Calculated properties

When the point defect Cr_Si in 3C-silicon carbide (F-43m) (3C polytype, charge 0, spin 1, about Td symmetry, nucleus: Si with 4 C at 1.89 Å, 4.36 Å from the atom with the most spin, mean of 6 alike) is calculated with PBEsol on HSE06 geometries (remark: the isotropic part lacks core polarization), the ²⁹Si isotropic hyperfine coupling constant is -0.70 MHz and the b(²⁹Si) (A∥ = a + 2b) is -0.20 MHz. When an O atom (of a hydroxyl; neighbours In at 2.16 Å (which has 5 O), In at 2.24 Å (6 O), In at 2.30 Å (6 O); H at 1.020 Å; 1.02 Å from the defect) at interstitial H (charge +1; as a hydroxyl; nearest metals In at 2.3 Å, In at 2.6 Å, In at 2.7 Å, In at 2.7 Å and Ga at 3.0 Å) in amorphous multicomponent oxide with In, Ga and Zn cations in a mole ratio of 2:2:1 (1 eV broadening applied, energy calibrant: measured ZnO peak) is calculated with r2SCAN with half a core hole (remark: such values missed their lab check; a learned potential made the glass; includes a lasting rearrangement of the glass), the onset energy of the oxygen K-edge NEXAFS spectrum at the 0.25 Mb level is 533.03 eV, the center of mass of the O K-edge XAS spectrum between 528 and 548 eV is 539.92 eV, the energy of the 1st of 3 peaks in the oxygen K-edge X-ray absorption spectrum is 534.8 eV, the position of the 2nd of 3 oxygen K-edge absorption peaks is 541.2 eV and the hν at O K-edge XAS peak 3 of 3 is 544.9 eV. When S-on-O substitution near the interface between an amorphous HfO2 overlayer and a MoS2 monolayer (layer: amorphous HfO2, distance from interface 2: 0.9 Å, bonded atoms: 3 Hf) is calculated with r2SCAN+rVV10 (remark: one site in one model; a nearby site is lower; a lower state of another sort isn't counted; includes a wider rearrangement of the stack; the same calculation in HSE06 missed its lab check), the Fermi level at the +2/0 charge-state crossover, relative to the monolayer MoS2 VBM is 1.14 eV. When 3C-SiC (space group F-43m) with 1.56% of the Si atoms replaced by B (7.6×10²⁰ cm⁻³) (periodic charge-neutral doping, pristine r2SCAN lattice constants, SOC not included) is calculated with TASK on r2SCAN geometries (remark: not checked against measurements), the Fermi energy below the valence band edge for jellium doping of the pure host to the same hole density is 0.100 eV. When the band of the torsion of CH3 bonded to N (one mode per cell) at the reacting site after the step Hf(NMe2)4 → Hf(NMe2)3* + NMe2* on bare GaN(10-10) (1.0 nm² cell) is calculated with GGA-PBEsol (remark: not checked against measurements; the product may have lower forms), the out-of-plane IR intensity per cell is 0.0 km/mol. We ran RPBE on r2SCAN+rVV10 geometries on a shorted capacitor of polar (Pca21) Hf0.5Zr0.5O2 (001) between RuAl(110) electrodes (8 cation planes thick, ordered alloy, CsCl-type RuAl strained to fit the film, abrupt single-domain model, polarization counted from cubic fluorite, with 1/2 H added for each outermost cation at its top interface) (remark: not checked against measurements; such voltages were far off in lab checks, mostly with the wrong sign) and found that its built-in potential at zero displacement field (top minus bottom electron barrier) is 0.03 V. We ran r2SCAN molecular dynamics on one impact of a neutral 25 eV Ar atom on Si(100)-(2×1), with one H on each dimer atom, after adding 5.1 HCl per nm² (normal incidence, aim point 0.1 Å from the highest-lying Si, line–atom distances 1.65 Å (Cl, 1.1 Å above top) and 0.10 Å (Si, at top), 0 K slab, depth = distance below the highest host atom, negative when above) (remark: one trajectory, not a mean) and found that its change in potential energy ΔU at t = 1.2 fs is -0.01 eV, its change in potential energy ΔU at t = 7.1 fs is 0.10 eV, its change in potential energy ΔU at t = 13 fs is 0.98 eV, its change in potential energy ΔU at t = 19 fs is 4.41 eV, its change in potential energy ΔU at t = 26.9 fs is 10.88 eV and its change in potential energy ΔU at t = 31.5 fs is 13.26 eV. We ran rev-vdW-DF2 on the reaction SiH3Cl* → SiH3* + Cl* on Si-terminated IrSi(011) (axes b < a < c) precovered with 4.4 PF3 per nm² (slab area 1.57 × 10⁻¹⁴ cm² per cell) (remark: this method missed its lab check on clean surfaces' barriers; an adsorbed state may be short-lived; only an estimate, as no saddle converged) and found that its reverse activation energy relative to the separately adsorbed products is 1.09 eV.